At the rev-vdW-DF2 level, O1-NiO2 [P-3m1] (+3.38% shear strain between [11-20] and [1-100]) (remark: doubtful) shows a reciprocal of the direction-averaged inverse hole effective mass of 3.068 m₀.